DFT results

Within PBE+U, K2BaV4O12 (I-4, no. 82) is found to have a formation energy of -2.5 eV per atom.